Relaxed structures from a DFT study of F on Se's site in free-standing monolayer GeSe (puckered)

They can include metastable forms and reference structures, such as a clean host or a free molecule. Learned potentials proposed many of the starting structures, and made any amorphous part.

A slab (FGe50Se49, charge +2, net moment 1 μB), relaxed in r2SCAN+rVV10:
100
Lattice="18.8253 0 0 0 23.1651 0 0 0 19" pbc="T T F"
Ge 0.024 4.674 8.127
Ge 3.792 9.254 8.143
Ge 3.78 13.839 8.114
Ge 7.583 13.818 8.139
Ge 18.818 13.841 8.121
Ge 0.087 23.111 8.05
Ge 3.771 23.096 8.138
Se 1.882 2.905 8.196
Se 16.969 2.899 8.25
Ge 3.793 4.628 8.187
Ge 7.518 4.607 8.234
Ge 11.322 9.145 8.224
Ge 7.519 9.22 8.192
Ge 15.052 9.162 8.175
Ge 18.809 9.218 8.16
Se 1.883 12.104 8.226
Se 5.681 12.113 8.24
Se 16.931 12.106 8.249
Ge 11.298 13.819 8.153
Ge 15.042 13.836 8.155
Ge 3.776 18.471 8.167
Ge 7.546 18.525 8.226
Ge 15.082 18.505 8.203
Ge 18.808 18.457 8.162
Ge 11.328 18.552 8.249
Ge 11.301 0.006 8.297
Ge 15.09 0.114 8.338
Se 5.639 2.868 8.315
Se 13.129 2.906 8.33
Ge 11.228 4.636 8.265
Ge 15.023 4.616 8.268
Se 16.935 7.448 8.332
Se 1.903 7.525 8.253
Se 5.64 7.484 8.321
Se 9.406 7.47 8.312
Se 9.447 12.051 8.305
Se 13.169 12.09 8.294
Se 1.881 16.744 8.265
Se 16.927 16.728 8.287
Se 5.673 16.761 8.301
Se 9.449 16.823 8.338
Se 13.196 16.799 8.341
Se 1.886 21.346 8.252
Se 5.654 21.39 8.331
Ge 7.533 23.135 8.251
Se 9.387 2.87 8.39
Se 13.211 7.359 8.356
Se 9.431 21.414 8.377
Se 13.245 21.51 8.453
Se 16.985 21.564 8.523
F 0.399 0.604 9.912
Se 3.674 0.567 10.593
Ge 1.643 2.092 10.558
Se 0.066 5.222 10.603
Se 0.004 9.81 10.619
Se 3.772 9.839 10.61
Se 15.068 9.796 10.624
Se 0.007 14.404 10.6
Se 3.777 14.401 10.589
Se 7.557 14.419 10.606
Se 11.303 14.431 10.619
Se 15.061 14.407 10.63
Se 0.008 19.012 10.641
Se 3.745 19.068 10.64
Se 7.465 0.551 10.712
Ge 16.735 2.724 10.72
Se 3.729 5.159 10.653
Se 7.499 5.194 10.697
Se 11.258 5.21 10.744
Ge 1.921 6.971 10.718
Se 11.324 9.733 10.686
Se 7.524 9.796 10.658
Ge 16.942 11.544 10.71
Ge 1.881 11.563 10.692
Ge 5.658 11.565 10.708
Ge 1.893 16.133 10.723
Ge 5.663 16.136 10.749
Ge 16.947 16.134 10.742
Se 7.524 19.093 10.696
Se 11.331 19.124 10.723
Se 15.102 19.089 10.687
Ge 1.861 20.771 10.747
Se 11.253 0.583 10.754
Se 15.063 0.838 10.78
Ge 5.582 2.303 10.781
Ge 13.037 2.41 10.824
Se 15.153 5.012 10.793
Ge 5.609 6.91 10.792
Ge 13.168 6.86 10.807
Ge 16.99 6.887 10.797
Ge 9.353 6.957 10.79
Ge 9.437 11.493 10.769
Ge 13.185 11.514 10.755
Ge 9.429 16.163 10.782
Ge 13.187 16.15 10.787
Ge 5.629 20.808 10.804
Ge 9.414 20.831 10.845
Ge 9.339 2.286 10.866
Ge 13.225 20.834 10.898
Ge 17.002 20.756 10.95

A slab (FGe50Se49, charge +1), relaxed in r2SCAN+rVV10:
100
Lattice="18.8253 0 0 0 23.1651 0 0 0 19" pbc="T T F"
Ge 0.091 23.065 8.001
Ge 0.02 4.684 8.135
Ge 3.769 23.064 8.117
Se 1.877 2.919 8.181
Ge 3.791 4.64 8.194
Ge 7.517 4.618 8.239
Ge 7.532 23.106 8.219
Ge 15.087 0.086 8.303
Se 5.634 2.88 8.303
Se 13.132 2.918 8.333
Se 16.984 2.896 8.257
Ge 11.23 4.649 8.274
Ge 15.032 4.616 8.27
Ge 15.05 9.196 8.343
Ge 3.794 9.286 8.312
Ge 18.812 9.254 8.33
Ge 3.775 18.43 8.284
Ge 18.804 18.425 8.293
Ge 7.542 18.483 8.328
Ge 15.085 18.479 8.332
Se 1.887 21.313 8.284
Ge 11.296 23.14 8.261
Se 9.388 2.886 8.384
Se 9.403 7.496 8.441
Se 16.935 7.487 8.447
Se 1.905 7.561 8.386
Ge 7.517 9.245 8.358
Ge 11.321 9.167 8.386
Ge 3.775 13.843 8.353
Ge 7.584 13.827 8.379
Ge 11.302 13.822 8.387
Ge 15.041 13.829 8.387
Ge 18.814 13.834 8.353
Ge 11.33 18.519 8.357
Se 5.649 21.371 8.367
Se 9.426 21.391 8.411
Se 13.215 7.386 8.469
Se 5.638 7.511 8.451
Se 1.882 12.11 8.486
Se 5.681 12.13 8.499
Se 9.448 12.063 8.55
Se 13.166 12.094 8.546
Se 16.928 12.105 8.505
Se 1.876 16.72 8.463
Se 5.67 16.727 8.493
Se 16.924 16.709 8.492
Se 9.45 16.797 8.523
Se 13.201 16.781 8.535
Se 13.245 21.488 8.473
Se 16.987 21.542 8.529
F 0.387 0.602 9.852
Ge 1.621 2.081 10.52
Se 3.666 0.576 10.558
Se 0.066 5.194 10.619
Se 7.463 0.563 10.67
Se 11.253 0.588 10.709
Se 15.067 0.822 10.741
Ge 16.748 2.696 10.715
Se 3.724 5.115 10.671
Se 7.494 5.15 10.715
Se 0.004 19.062 10.74
Se 3.741 19.109 10.727
Ge 5.577 2.305 10.754
Ge 9.34 2.287 10.842
Ge 13.045 2.398 10.809
Se 15.157 4.98 10.801
Se 11.259 5.172 10.764
Ge 1.922 6.927 10.822
Se 0.003 9.773 10.797
Se 3.775 9.812 10.785
Se 7.524 9.768 10.829
Se 15.064 9.757 10.803
Se 0.002 14.419 10.811
Se 3.772 14.424 10.809
Se 7.563 14.442 10.829
Se 15.057 14.421 10.843
Se 11.305 14.454 10.836
Se 7.52 19.131 10.77
Se 11.333 19.17 10.801
Se 15.109 19.152 10.783
Ge 1.86 20.815 10.787
Ge 5.627 20.846 10.847
Ge 13.17 6.815 10.895
Ge 16.993 6.849 10.883
Ge 5.604 6.855 10.892
Ge 9.349 6.905 10.892
Se 11.322 9.692 10.855
Ge 1.881 11.524 10.942
Ge 1.884 16.15 10.934
Ge 9.409 20.869 10.884
Ge 13.221 20.888 10.931
Ge 5.658 11.534 10.956
Ge 9.439 11.452 10.999
Ge 13.181 11.469 10.993
Ge 16.941 11.5 10.956
Ge 16.943 16.146 10.958
Ge 5.662 16.154 10.953
Ge 9.433 16.189 10.98
Ge 13.192 16.169 10.991
Ge 17.009 20.825 10.973

A slab (FGe50Se49, charge +1), relaxed in r2SCAN+rVV10:
100
Lattice="18.8253 0 0 0 23.1651 0 0 0 19" pbc="T T F"
Ge 18.736 23.064 7.995
Ge 18.809 4.691 8.128
Ge 15.061 23.069 8.118
Se 16.95 2.932 8.167
Ge 11.311 4.628 8.235
Ge 15.035 4.652 8.188
Ge 11.296 23.109 8.212
Ge 3.74 0.089 8.299
Se 1.839 2.898 8.254
Se 5.695 2.924 8.326
Se 13.193 2.889 8.29
Ge 3.793 4.619 8.261
Ge 7.596 4.658 8.269
Ge 3.778 9.208 8.344
Ge 0.015 9.265 8.331
Ge 15.033 9.294 8.313
Ge 0.023 18.428 8.301
Ge 15.051 18.432 8.287
Ge 3.744 18.482 8.338
Ge 11.285 18.487 8.333
Se 16.94 21.313 8.284
Ge 7.532 23.144 8.255
Se 9.439 2.895 8.377
Se 1.893 7.499 8.441
Se 9.424 7.504 8.436
Se 13.189 7.519 8.449
Se 16.923 7.569 8.382
Ge 7.505 9.175 8.387
Ge 11.31 9.254 8.362
Ge 0.013 13.842 8.36
Ge 3.786 13.836 8.395
Ge 7.527 13.827 8.395
Ge 11.243 13.833 8.386
Ge 15.051 13.851 8.362
Ge 7.498 18.523 8.362
Se 9.401 21.394 8.409
Se 13.18 21.375 8.365
Se 5.611 7.394 8.466
Se 1.899 12.112 8.511
Se 13.146 12.137 8.503
Se 16.944 12.119 8.492
Se 1.904 16.713 8.5
Se 13.156 16.73 8.5
Se 16.951 16.724 8.471
Se 5.627 16.784 8.544
Se 9.378 16.801 8.53
Se 1.841 21.543 8.526
Se 5.583 21.492 8.474
Se 5.662 12.101 8.551
Se 9.379 12.068 8.556
F 18.437 0.608 9.845
Ge 17.21 2.093 10.506
Se 15.164 0.588 10.556
Se 18.763 5.201 10.613
Se 7.574 0.596 10.702
Se 11.364 0.571 10.66
Se 3.76 0.828 10.735
Ge 13.25 2.314 10.742
Ge 2.075 2.701 10.712
Se 15.105 5.119 10.667
Se 11.332 5.156 10.712
Se -0.001 19.066 10.747
Se 15.085 19.115 10.729
Ge 9.488 2.295 10.834
Ge 5.782 2.405 10.802
Se 3.667 4.985 10.79
Se 7.568 5.178 10.759
Ge 16.906 6.932 10.817
Se -0.001 9.778 10.8
Se 3.763 9.763 10.806
Se 11.303 9.771 10.835
Se 15.052 9.816 10.787
Se 0 14.425 10.819
Se 11.264 14.446 10.837
Se 15.054 14.429 10.819
Se 7.523 14.459 10.844
Se 11.307 19.141 10.773
Se 3.72 19.159 10.789
Se 7.495 19.178 10.804
Ge 16.967 20.819 10.787
Ge 13.201 20.854 10.846
Ge 5.657 6.822 10.892
Ge 1.835 6.856 10.876
Ge 9.477 6.912 10.887
Ge 13.224 6.859 10.889
Se 7.503 9.695 10.857
Ge 16.946 11.529 10.947
Se 3.77 14.425 10.851
Ge 16.943 16.155 10.942
Ge 5.607 20.896 10.933
Ge 9.417 20.879 10.884
Ge 1.886 11.504 10.962
Ge 5.647 11.473 10.998
Ge 9.387 11.454 11.005
Ge 13.169 11.538 10.959
Ge 1.885 16.151 10.967
Ge 5.635 16.173 11.001
Ge 9.395 16.194 10.987
Ge 13.165 16.159 10.961
Ge 1.819 20.83 10.973

A slab (FGe50Se49, net moment 1 μB), relaxed in r2SCAN+rVV10:
100
Lattice="18.8253 0 0 0 23.1651 0 0 0 19" pbc="T T F"
Se 16.931 2.984 7.822
Ge 15.009 23.017 7.82
Se 13.183 2.909 8.03
Ge 11.268 4.614 8.013
Ge 15.039 4.691 7.951
Se 16.944 21.324 8.003
Ge 11.276 23.092 7.99
Ge 0.133 4.52 8.063
Ge 7.489 4.589 8.127
Ge 0.026 9.228 8.115
Ge 7.505 9.201 8.123
Ge 11.287 9.228 8.094
Ge 15.073 9.226 8.064
Ge 0.013 13.859 8.129
Ge 7.51 13.864 8.142
Ge 11.28 13.867 8.105
Ge 15.063 13.856 8.086
Ge 0.035 18.481 8.103
Ge 7.509 18.526 8.139
Ge 11.282 18.483 8.08
Ge 15.069 18.478 8.061
Se 13.139 21.322 8.101
Ge 7.504 23.117 8.133
Se 9.397 2.875 8.186
Ge 3.654 4.415 8.233
Se 9.407 7.492 8.227
Se 13.18 7.507 8.204
Se 16.963 7.501 8.202
Ge 3.761 9.218 8.157
Se 13.168 12.14 8.223
Se 16.952 12.134 8.24
Ge 3.773 13.859 8.162
Se 9.386 16.773 8.244
Se 13.182 16.761 8.216
Se 16.964 16.768 8.224
Ge 3.724 18.537 8.173
Se 9.392 21.38 8.217
Ge 18.595 0.036 8.271
Se 5.64 2.819 8.348
Se 1.89 7.496 8.287
Se 5.626 7.468 8.275
Se 1.894 12.132 8.284
Se 5.646 12.124 8.302
Se 9.396 12.14 8.262
Se 1.898 16.747 8.295
Se 5.605 16.822 8.3
Se 5.586 21.433 8.328
Ge 3.738 0.103 8.354
Se 1.731 21.664 8.529
Se 1.812 2.661 8.615
Ge 17.373 1.771 9.982
Se 15.159 0.548 10.235
Se 11.394 0.57 10.425
Se 15.094 5.103 10.435
Ge 13.294 2.307 10.465
Se 11.328 5.142 10.483
Se 18.767 5.133 10.506
Se 11.3 9.807 10.55
Se 15.057 9.808 10.521
Se 15.058 14.449 10.539
Se 11.321 19.09 10.529
Se 15.081 19.127 10.505
Ge 16.947 20.86 10.52
Se 7.633 0.537 10.587
Ge 9.505 2.276 10.637
Se 3.754 5.168 10.636
Se 7.553 5.184 10.577
Ge 13.223 6.844 10.647
Ge 16.929 6.872 10.646
Se 3.762 9.801 10.613
Se 7.537 9.784 10.581
Se 18.814 9.811 10.572
Se 18.814 14.446 10.586
Se 3.768 14.451 10.618
Se 7.52 14.481 10.591
Se 11.295 14.463 10.557
Se 3.714 19.144 10.63
Se 7.543 19.092 10.591
Se 18.787 19.087 10.553
Ge 13.183 20.842 10.583
Ge 1.831 6.857 10.733
Ge 5.644 6.895 10.73
Ge 9.455 6.89 10.676
Ge 1.875 11.53 10.737
Ge 9.413 11.524 10.712
Ge 13.183 11.537 10.675
Ge 16.931 11.537 10.694
Ge 1.875 16.169 10.747
Ge 9.414 16.201 10.7
Ge 13.183 16.183 10.674
Ge 16.935 16.178 10.687
Ge 9.433 20.817 10.68
Se 3.952 0.536 10.821
Ge 5.789 2.283 10.818
Ge 5.656 11.516 10.752
Ge 5.633 16.199 10.752
Ge 5.65 20.829 10.767
Ge 1.804 20.829 10.922
F 0.887 0.658 11.149
Ge 1.968 2.117 11.18

A slab (FGe50Se49, net moment 1 μB), relaxed in r2SCAN+rVV10:
100
Lattice="18.8253 0 0 0 23.1651 0 0 0 19" pbc="T T F"
Ge 0.135 22.943 7.961
Ge 18.789 4.7 8.215
Se 1.938 21.202 8.204
Ge 3.763 23.05 8.201
Ge 15.154 0.015 8.296
Ge 7.483 4.549 8.35
Ge 3.714 4.562 8.336
Ge 14.993 4.678 8.304
Ge -0.002 18.404 8.282
Ge 3.801 18.438 8.301
Ge 15.086 18.468 8.334
Ge 7.547 23.123 8.293
Ge 11.338 23.157 8.32
Se 5.582 2.821 8.424
Se 1.756 2.889 8.366
Se 13.186 2.872 8.445
Se 16.923 2.982 8.372
Ge 11.274 4.573 8.35
Ge 3.788 9.241 8.402
Ge 7.51 9.183 8.426
Ge 11.237 9.224 8.427
Ge 15.013 9.268 8.401
Ge 18.818 9.272 8.387
Ge 0.001 13.844 8.389
Ge 15.033 13.836 8.41
Ge 3.791 13.852 8.4
Ge 7.549 13.869 8.435
Ge 11.282 13.852 8.432
Ge 7.559 18.502 8.363
Ge 11.331 18.52 8.376
Se 5.677 21.366 8.376
Se 9.454 21.415 8.443
Se 17.018 21.402 8.41
Se 9.39 2.838 8.457
Se 1.886 7.544 8.493
Se 13.141 7.52 8.516
Se 16.914 7.554 8.494
Se 1.897 12.128 8.537
Se 16.931 12.121 8.54
Se 1.908 16.708 8.452
Se 5.694 16.741 8.517
Se 16.923 16.691 8.471
Se 9.454 16.791 8.544
Se 13.197 16.773 8.544
Se 13.258 21.458 8.451
Se 5.622 7.461 8.554
Se 9.383 7.457 8.551
Se 5.677 12.135 8.567
Se 9.409 12.125 8.59
Se 13.146 12.109 8.57
F 0.435 0.295 9.836
Se 3.601 0.455 10.635
Ge 1.3 1.974 10.644
Se 15.235 0.626 10.732
Se 18.807 5.209 10.701
Se 0.02 19.015 10.716
Se 3.76 19.11 10.737
Ge 1.865 20.799 10.718
Se 7.481 0.522 10.75
Se 11.336 0.556 10.774
Ge 17.066 2.479 10.797
Se 3.693 5.092 10.795
Se 7.484 5.079 10.816
Se 11.285 5.125 10.814
Se 15.057 5.17 10.782
Se -0.002 9.814 10.85
Se 0.009 14.452 10.836
Se 3.783 14.46 10.846
Se 7.54 19.148 10.795
Se 15.131 19.147 10.775
Se 11.353 19.172 10.811
Ge 5.631 20.874 10.85
Ge 5.488 2.172 10.863
Ge 9.39 2.245 10.907
Ge 13.267 2.273 10.899
Ge 1.876 6.896 10.927
Ge 16.918 6.923 10.933
Se 3.767 9.814 10.861
Se 7.515 9.778 10.88
Se 11.27 9.775 10.89
Se 15.044 9.807 10.867
Se 15.056 14.435 10.86
Se 7.555 14.487 10.884
Se 11.303 14.477 10.88
Ge 1.896 16.186 10.926
Ge 16.943 16.172 10.94
Ge 17.045 20.818 10.877
Ge 9.436 20.879 10.906
Ge 13.252 20.896 10.907
Ge 5.599 6.801 10.992
Ge 9.372 6.815 10.99
Ge 13.152 6.884 10.958
Ge 1.886 11.544 10.992
Ge 5.656 11.53 11.018
Ge 9.394 11.506 11.039
Ge 13.148 11.518 11.023
Ge 16.933 11.538 10.995
Ge 5.661 16.202 10.979
Ge 9.434 16.222 11.002
Ge 13.196 16.188 11.001

A slab (FGe50Se49, net moment 1 μB), relaxed in r2SCAN+rVV10:
100
Lattice="18.8253 0 0 0 23.1651 0 0 0 19" pbc="T T F"
Se 1.839 2.863 7.763
Ge 3.738 4.596 7.788
Ge 7.535 4.583 7.849
Ge 3.751 9.201 7.783
Ge 7.517 9.193 7.797
Ge 11.304 9.19 7.831
Ge 18.806 9.211 7.845
Ge 3.769 13.878 7.785
Ge 7.555 13.889 7.795
Ge 11.329 13.857 7.821
Ge 18.818 13.867 7.838
Ge 3.801 23.024 7.784
Se 5.627 2.863 7.922
Ge 15.064 9.205 7.875
Se 1.882 12.146 7.932
Se 9.435 12.141 7.927
Se 5.665 12.162 7.902
Ge 15.064 13.85 7.856
Se 5.678 16.768 7.905
Ge 3.78 18.517 7.904
Ge 7.574 18.5 7.85
Ge 18.807 18.516 7.938
Ge 11.35 18.559 7.92
Se 1.886 21.35 7.943
Ge 7.542 23.09 7.893
Ge 18.693 4.496 7.954
Ge 11.323 4.576 7.962
Se 1.864 7.483 7.972
Se 5.627 7.466 7.952
Se 9.405 7.47 7.965
Se 13.188 7.463 8.011
Se 16.938 7.482 8.041
Se 13.192 12.111 7.976
Se 16.943 12.125 7.973
Se 1.869 16.799 7.983
Se 9.481 16.798 7.972
Se 13.249 16.85 8.039
Ge 15.128 18.575 7.981
Se 5.687 21.328 8.017
Ge 11.327 23.152 8.03
Se 9.417 2.862 8.061
Ge 15.164 4.421 8.094
Se 16.943 16.776 8.063
Se 9.45 21.4 8.087
Se 13.179 2.818 8.241
Se 13.278 21.501 8.221
Ge 15.099 0.199 8.324
Se 17.171 21.805 8.468
Se 17.004 2.688 8.557
Ge 0.42 22.796 9.426
Ge 1.565 1.941 10.055
Se 3.691 0.552 10.209
Se 3.779 9.84 10.225
Se 7.519 9.826 10.239
Se 3.789 14.451 10.241
Se 7.439 0.566 10.331
Se 3.714 5.119 10.254
Se 7.488 5.179 10.3
Se 0.021 9.834 10.29
Se 11.278 9.806 10.28
Se 15.063 9.817 10.323
Se 0.018 14.421 10.302
Se 11.327 14.45 10.278
Se 15.064 14.416 10.32
Se 7.554 14.455 10.25
Se 7.553 19.016 10.327
Ge 5.561 2.314 10.375
Se 0.048 5.211 10.367
Se 11.257 5.244 10.389
Ge 1.91 6.925 10.435
Ge 5.584 6.869 10.412
Ge 9.353 6.942 10.434
Ge 9.404 11.548 10.38
Ge 13.167 11.532 10.434
Ge 16.954 11.548 10.432
Ge 1.905 11.565 10.388
Ge 5.651 11.568 10.356
Ge 1.901 16.159 10.43
Ge 5.664 16.194 10.357
Ge 9.441 16.175 10.417
Se 0.035 19.023 10.42
Se 3.821 18.968 10.372
Se 11.317 19.065 10.39
Se 15.119 19.117 10.449
Ge 1.865 20.756 10.441
Se 11.177 0.55 10.488
Ge 9.31 2.29 10.523
Se 15.044 5.262 10.467
Ge 16.979 6.942 10.51
Ge 13.151 6.979 10.485
Ge 16.953 16.129 10.497
Ge 13.206 16.167 10.476
Ge 5.668 20.729 10.478
Ge 9.413 20.766 10.529
Ge 13.193 20.806 10.632
Ge 12.989 2.324 10.721
Se 14.848 0.606 10.785
Ge 17.039 20.787 10.796
Ge 16.74 2.303 11.13
F 17.875 0.876 11.237

A slab (FGe50Se49, net moment 1 μB), relaxed in r2SCAN+rVV10:
100
Lattice="18.8253 0 0 0 23.1651 0 0 0 19" pbc="T T F"
Ge 0.004 22.948 8.027
Ge 0 4.727 8.098
Ge 3.698 23.089 8.135
Ge 15.129 23.091 8.137
Se 1.83 2.954 8.244
Se 16.994 2.956 8.244
Ge 3.782 4.638 8.224
Ge 15.043 4.64 8.226
Ge 0.001 18.418 8.198
Ge 3.788 18.453 8.244
Ge 15.04 18.453 8.245
Se 1.911 21.247 8.176
Se 16.918 21.25 8.181
Ge 7.514 23.153 8.244
Ge 11.314 23.153 8.244
Se 5.611 2.86 8.335
Se 13.215 2.861 8.337
Ge 7.523 4.571 8.272
Ge 11.303 4.572 8.273
Ge 0.001 9.288 8.306
Ge 3.806 9.263 8.325
Ge 15.021 9.263 8.326
Ge 0.001 13.854 8.309
Ge 3.795 13.853 8.333
Ge 15.032 13.852 8.334
Ge 7.531 18.5 8.302
Ge 11.297 18.5 8.303
Se 9.413 2.845 8.384
Se 1.9 7.562 8.402
Se 16.927 7.562 8.404
Ge 7.55 9.205 8.362
Ge 11.276 9.206 8.363
Ge 7.551 13.854 8.371
Ge 11.275 13.854 8.371
Se 1.91 16.709 8.379
Se 16.917 16.709 8.38
Se 5.625 21.427 8.363
Se 9.414 21.434 8.387
Se 13.203 21.427 8.365
Se 5.651 7.487 8.462
Se 9.413 7.458 8.483
Se 13.175 7.488 8.462
Se 1.897 12.131 8.46
Se 5.677 12.123 8.499
Se 9.413 12.108 8.524
Se 13.149 12.122 8.5
Se 16.929 12.131 8.461
Se 5.679 16.739 8.459
Se 13.149 16.74 8.46
Se 9.414 16.786 8.489
F 0.009 0.051 9.846
Se 3.526 0.596 10.57
Se 15.299 0.596 10.572
Ge 1.593 2.373 10.63
Ge 17.226 2.375 10.631
Se 0.001 5.222 10.592
Se 0.001 19.041 10.624
Se 7.47 0.566 10.695
Se 11.355 0.566 10.696
Se 3.717 5.122 10.703
Se 7.508 5.101 10.741
Se 11.317 5.102 10.743
Se 15.109 5.124 10.705
Se 3.739 19.112 10.68
Se 15.088 19.111 10.681
Se 7.511 19.163 10.737
Se 11.315 19.163 10.738
Ge 1.842 20.828 10.672
Ge 16.986 20.828 10.676
Ge 5.502 2.249 10.78
Ge 13.323 2.249 10.783
Ge 9.413 2.264 10.838
Ge 1.894 6.919 10.835
Ge 16.934 6.919 10.837
Se 0.001 9.819 10.769
Se 3.771 9.813 10.787
Se 7.53 9.771 10.82
Se 11.295 9.77 10.821
Se 15.056 9.812 10.788
Se 0.001 14.462 10.752
Se 3.774 14.454 10.78
Se 7.542 14.465 10.82
Se 11.285 14.465 10.82
Se 15.053 14.454 10.781
Ge 1.889 16.194 10.849
Ge 16.938 16.194 10.849
Ge 5.599 20.869 10.823
Ge 9.413 20.884 10.846
Ge 13.228 20.868 10.825
Ge 5.631 6.837 10.899
Ge 9.412 6.816 10.922
Ge 13.194 6.838 10.899
Ge 1.889 11.549 10.913
Ge 5.665 11.525 10.949
Ge 16.938 11.549 10.914
Ge 5.652 16.191 10.917
Ge 9.413 16.205 10.947
Ge 13.175 16.191 10.918
Ge 9.413 11.499 10.973
Ge 13.162 11.524 10.95

A slab (FGe50Se49, net moment 1 μB), relaxed in r2SCAN+rVV10:
100
Lattice="18.8253 0 0 0 23.1651 0 0 0 19" pbc="T T F"
Se 1.84 2.88 7.753
Ge 3.74 4.611 7.788
Ge 7.535 4.594 7.844
Ge 3.751 9.213 7.793
Ge 7.516 9.204 7.805
Ge 11.304 9.201 7.836
Ge 3.768 13.887 7.801
Ge 7.553 13.899 7.81
Ge 11.328 13.869 7.835
Ge 3.8 23.034 7.784
Se 5.626 2.874 7.916
Ge 15.065 9.218 7.882
Ge 18.807 9.225 7.855
Se 1.881 12.155 7.946
Se 5.664 12.171 7.914
Se 9.434 12.152 7.936
Ge 15.063 13.861 7.869
Ge 18.818 13.877 7.853
Se 5.676 16.776 7.919
Ge 3.778 18.525 7.914
Ge 7.57 18.507 7.858
Ge 18.805 18.523 7.946
Ge 11.347 18.565 7.924
Se 1.888 21.356 7.938
Ge 7.541 23.1 7.888
Ge 18.689 4.505 7.951
Ge 11.324 4.588 7.954
Se 1.863 7.494 7.977
Se 5.627 7.476 7.957
Se 9.405 7.481 7.965
Se 13.19 7.474 8.011
Se 16.938 7.496 8.044
Se 13.19 12.122 7.986
Se 16.943 12.135 7.986
Se 1.869 16.807 7.996
Se 9.477 16.805 7.981
Se 13.247 16.858 8.044
Ge 15.127 18.583 7.99
Se 5.685 21.338 8.017
Ge 11.326 23.157 8.022
Se 9.418 2.872 8.051
Ge 15.169 4.427 8.091
Se 16.942 16.782 8.072
Se 9.448 21.408 8.083
Se 13.18 2.829 8.23
Se 13.276 21.505 8.215
Ge 15.099 0.203 8.312
Se 17.166 21.808 8.461
Se 17.007 2.692 8.562
Ge 0.418 22.807 9.413
Ge 1.562 1.961 10.045
Se 3.687 0.568 10.208
Se 3.779 9.846 10.237
Se 7.52 9.832 10.248
Se 7.44 0.579 10.325
Se 3.713 5.125 10.257
Se 7.489 5.184 10.297
Se 0.02 9.842 10.303
Se 11.278 9.812 10.286
Se 15.062 9.824 10.332
Se 0.017 14.431 10.317
Se 15.062 14.427 10.333
Se 3.787 14.46 10.257
Se 7.552 14.464 10.266
Se 11.325 14.461 10.291
Se 7.55 19.031 10.334
Ge 5.561 2.327 10.369
Se 0.047 5.218 10.364
Se 11.258 5.249 10.383
Ge 1.909 6.931 10.439
Ge 5.585 6.874 10.415
Ge 9.354 6.947 10.432
Ge 13.165 11.539 10.443
Ge 1.905 11.572 10.401
Ge 5.651 11.574 10.368
Ge 9.404 11.555 10.389
Ge 16.952 11.555 10.443
Ge 1.9 16.169 10.443
Ge 5.662 16.203 10.372
Ge 9.439 16.186 10.427
Se 0.034 19.036 10.426
Se 3.819 18.985 10.38
Se 11.314 19.076 10.393
Ge 1.859 20.773 10.437
Se 11.179 0.561 10.479
Ge 9.312 2.301 10.513
Se 15.045 5.267 10.463
Ge 16.978 6.949 10.511
Ge 13.152 6.985 10.483
Ge 16.951 16.14 10.507
Ge 13.204 16.18 10.482
Se 15.117 19.127 10.457
Ge 5.666 20.747 10.48
Ge 9.411 20.78 10.527
Ge 13.191 20.818 10.63
Ge 12.993 2.333 10.709
Se 14.851 0.613 10.774
Ge 17.037 20.802 10.794
Ge 16.744 2.305 11.134
F 17.886 0.886 11.247

A slab (FGe50Se49, net moment 1 μB), relaxed in r2SCAN+rVV10:
100
Lattice="18.8253 0 0 0 23.1651 0 0 0 19" pbc="T T F"
Ge 0.131 22.953 7.981
Ge 18.793 4.705 8.21
Se 1.936 21.214 8.223
Ge 3.763 23.06 8.215
Ge 11.34 0.002 8.334
Ge 15.156 0.024 8.31
Ge 3.715 4.565 8.337
Ge 7.484 4.554 8.349
Ge 11.274 4.579 8.349
Ge 14.993 4.685 8.3
Ge -0.001 18.419 8.291
Ge 3.801 18.454 8.308
Ge 15.086 18.481 8.342
Ge 7.548 23.132 8.307
Se 5.584 2.827 8.433
Se 1.757 2.894 8.38
Se 13.187 2.879 8.448
Se 16.924 2.99 8.37
Ge 3.79 9.248 8.382
Ge 7.511 9.19 8.405
Ge 11.238 9.231 8.408
Ge 15.014 9.275 8.382
Ge 18.82 9.28 8.368
Ge 15.034 13.848 8.397
Ge 0.002 13.857 8.375
Ge 3.793 13.867 8.385
Ge 7.55 13.883 8.421
Ge 11.283 13.865 8.419
Ge 7.561 18.518 8.37
Ge 11.333 18.534 8.384
Se 5.678 21.376 8.392
Se 17.016 21.41 8.43
Se 9.391 2.843 8.463
Se 5.623 7.467 8.538
Se 9.384 7.464 8.536
Se 13.142 7.526 8.501
Se 1.888 7.552 8.478
Se 16.916 7.562 8.478
Se 1.899 12.141 8.517
Se 5.678 12.149 8.548
Se 16.932 12.133 8.52
Se 1.909 16.723 8.453
Se 16.924 16.704 8.472
Se 5.696 16.757 8.516
Se 9.456 16.806 8.544
Se 13.198 16.786 8.545
Se 9.456 21.425 8.458
Se 13.259 21.468 8.468
Se 9.41 12.137 8.57
Se 13.147 12.12 8.551
F 0.432 0.306 9.855
Se 3.601 0.469 10.648
Se 15.238 0.645 10.744
Ge 1.298 1.988 10.661
Se 18.808 5.226 10.693
Se 0.02 19.02 10.728
Se 3.76 19.118 10.747
Ge 1.866 20.805 10.737
Se 7.483 0.532 10.764
Se 11.338 0.57 10.787
Ge 17.07 2.498 10.797
Se 3.695 5.109 10.792
Se 7.485 5.095 10.812
Se 11.286 5.14 10.809
Se 15.059 5.185 10.777
Se 0 9.825 10.829
Se 3.769 9.825 10.839
Se 15.045 9.817 10.846
Se 15.057 14.439 10.849
Se 0.011 14.455 10.825
Se 3.785 14.465 10.835
Se 7.542 19.155 10.805
Se 11.354 19.177 10.821
Se 15.131 19.15 10.786
Ge 5.489 2.183 10.873
Ge 9.391 2.258 10.916
Ge 13.267 2.29 10.905
Ge 1.879 6.914 10.915
Ge 13.153 6.9 10.945
Ge 16.919 6.94 10.92
Se 7.516 9.788 10.858
Se 11.271 9.786 10.87
Se 7.556 14.492 10.872
Se 11.303 14.48 10.869
Ge 1.897 16.19 10.924
Ge 16.943 16.174 10.938
Ge 17.044 20.82 10.896
Ge 5.632 20.882 10.864
Ge 9.438 20.885 10.921
Ge 13.253 20.901 10.923
Ge 5.601 6.819 10.98
Ge 9.373 6.832 10.979
Ge 5.658 11.54 10.998
Ge 9.395 11.516 11.019
Ge 13.149 11.527 11.003
Ge 16.934 11.548 10.975
Ge 1.888 11.555 10.971
Ge 5.662 16.207 10.975
Ge 9.435 16.226 10.999
Ge 13.197 16.19 10.999
